DFT results

Within r²SCAN+U+rVV10, Ac$_{2}$NiReO$_{6}$ (space group R-3) is found to have a calculated smallest direct gap of 1.71 eV.
Within r²SCAN+rVV10, Cs$_{4}$AuSbCl$_{10}$ (space group P4/mmm) is found to have a magnetic moment per atom of 0.00 Bohr magnetons per atom.
Within r²SCAN+U+rVV10, MoVCsCl₆ (space group P3m1, no. 156) is found to have a mass per unit volume of 3.04 g cm⁻³ and an energy above the convex hull of competing phases of 32 meV atom⁻¹.
Within r2SCAN, Na$_{2}$HgSn (space group P6$_{3}$/mmc) is found to have a mean atomic volume of 27.2 Å³ per atom.
Within r²SCAN+D4, (C2H6O)2(Br2) (space group C2/m) is found to have a magnetic moment per atom of 0.00 Bohr magnetons per atom.
Within r2SCAN, Hf$_{2}$Zr$_{3}$N (space group R-3m) is found to have a mean atomic volume of 19.5 Å³ per atom.
FeCoSi (space group Pnma) was studied in r2SCAN, where its maximum local magnetic moment equals 2.60 μ_B, its net magnetization equals 1.20 T and its spin polarization ratio at the Fermi energy (absolute value) equals 45 %.
NiCo$_{2}$TiO$_{5}$ (space group P1) was studied in r²SCAN+U, where its magnetic moment per atom equals 0.67 Bohr magnetons per atom.
Within rev-vdW-DF2, Li2ZrP2 (space group P-3m1) is found to have a mean atomic volume of 16.8 Å³ per atom.
Within r²SCAN+U, CsCr2F6 (space group C2/m) is found to have a maximum local magnetic moment of 3.14 μ_B, a net magnetization of 0.57 T and a spin polarization ratio at the Fermi energy (absolute value) of 100 %.
Within r2SCAN, CsNi3Sn4Ge (space group P6/mmm) is found to have a magnetic moment per atom of 0.00 Bohr magnetons per atom.
Na$_{2}$Co$_{3}$S$_{6}$ (space group P-31m) was studied in r2SCAN, where its mass per unit volume equals 3.63 g cm⁻³, its energy above the convex hull of competing phases equals 24 meV atom⁻¹, its E$_{coh}$ per atom equals 3.81 eV per atom and its DOS(E$_{F}$) equals 0.72 per eV per atom.
Mn4Fe3ZnC2 (space group Pmmm) was studied in r2SCAN, where its mass per unit volume equals 6.71 g cm⁻³, its energy above the convex hull of competing phases equals 108 meV atom⁻¹, its E$_{coh}$ per atom equals 4.32 eV per atom and its DOS(E$_{F}$) equals 0.50 per eV per atom.
KBa2InS4 (space group Ama2) was studied in r²SCAN+rVV10, where its mean atomic volume equals 27.0 Å³ per atom.
K$_{2}$P$_{4}$S$_{11}$ (space group P1) was studied in r2SCAN, where its r2SCAN-calculated ε$_{inf}$ equals 4.97.
orthorhombic LaScO3 (space group Pnma) was studied in the RPA on formation and cohesion (on PBEsol's orbitals), where its E$_{f}$ (RPA) equals -3.76 eV per atom.
Mn2TiVO6 (space group P1) was studied in r²SCAN+U, where its maximum local magnetic moment equals 4.11 μ_B, its net magnetization equals 0.00 T and its energy gain of the FM state over the most stable alternative spin configuration equals -14.9 meV per magnetic atom.
Within r²SCAN+D4, C$_{5}$H$_{4}$OS$_{2}$Br$_{2}$ (space group C2/c) is found to have a formation energy per atom of -0.12 eV per atom.
Within r²SCAN+rVV10, LiBe$_{2}$(BO$_{3}$)Cl$_{2}$ (space group C2) is found to have a mass per unit volume of 2.01 g cm⁻³ and an E$_{coh}$ per atom of 5.49 eV per atom.
Within PBE, UIr$_{3}$Si$_{2}$ (space group P6/mmm) is found to have a magnetic moment per atom of 0.37 Bohr magnetons per atom.
Within r²SCAN+rVV10 fit to orders, mean field, ordered SrMnSb$_{0.5}$As$_{1.5}$ (space group Imm2) (transition: Néel) is found to have a MFA antiferromagnetic transition temperature T_N by energy-mapping analysis of 1378 K.
Within r²SCAN+U+rVV10, Rb$_{2}$CoCl$_{5}$ (space group P4/mmm) is found to have a magnetic moment per atom of 0.00 Bohr magnetons per atom.
Within PBE, cubic ReO$_{3}$ is found to have an energy above the convex hull of competing phases of -126 meV atom⁻¹ and an E$_{coh}$ per atom of 5.97 eV per atom.
Within r2SCAN, BaSrCrRuO$_{6}$ (space group F-43m) is found to have a mean atomic volume of 12.2 Å³ per atom.
Within r2SCAN, Cs$_{2}$LiLuSb$_{2}$ (space group P-4m2) is found to have a mass per unit volume of 5.04 g cm⁻³, an energy above the convex hull of competing phases of -34 meV atom⁻¹ and an E$_{coh}$ per atom of 2.93 eV per atom.
CaH(BH$_{4}$) (space group Pmn2$_{1}$) was studied in HSE06, where its calculated E$_{g}$ equals 4.84 eV.
Mn$_{5}$Pt$_{3}$Sb$_{4}$ (space group P-43m) was studied in PBE, where its mass per unit volume equals 9.52 g cm⁻³, its energy above the convex hull of competing phases equals 88 meV atom⁻¹, its E$_{coh}$ per atom equals 4.14 eV per atom and its DOS(E$_{F}$) equals 0.34 per eV per atom.
Within HSE06, SrCaPb (space group F-43m) is found to have a magnetic moment per atom of 0.00 Bohr magnetons per atom.
Within r2SCAN, Li$_{4}$OsO$_{5}$ (space group C2/c) is found to have an energy required to liberate one O$_{2}$ molecule of 4.07 eV per molecule and a first-step weight loss due to O$_{2}$ release of 8.4 %.
Within HSE06+D3, Bi$_{2}$NbO$_{5}$Cl (space group Cm) is found to have a calculated E$_{g}$ of 3.18 eV.
Within r2SCAN, LiMoF$_{4}$ (space group P2/c) is found to have a mass per unit volume of 4.60 g cm⁻³, an energy above the convex hull of competing phases of 16 meV atom⁻¹ and an E$_{coh}$ per atom of 4.57 eV per atom.
Within r²SCAN+U, Ra$_{2}$CrWO$_{6}$ (space group I4/mmm) is found to have a mean atomic volume of 14.5 Å³ per atom.